Computed values

With DFT-LDA, we obtain for MgHfRh4Zn2 (I4mm) (remark: doubtful: it includes the strain energy of another functional's geometry) an E_rel (reference: P4/mmm ordering, 100% unlike pairs) of 0.722 meV per atom. With HSE06 hybrid DFT, we obtain for 8H-SiC (P63mc) (+5.4% shear strain between [11-20] and [1-100]) a threshold energy for strong absorption (10 per micrometer) of 5.688 eV, a reflectivity at 589 nm of 18.52 %, a refractive index at a wavelength of 589 nm of 2.511, a k (589 nm) of 0.000, a refractive index at a wavelength of 193 nm of 3.593 and a k (193 nm) of 0.498. Experimentally, unstrained SiC (α, wurtzite, P63mc) has a refractive index of 2.7 (at 420 nm, close to bandgap wavelength).